Simulation summary

AlGaTe<sub>2</sub> (P4/mmm) by LDA (remark: doubtful) → mixing energy relative to GaTe and AlTe in the Fm-3m structure -8.692 meV per atom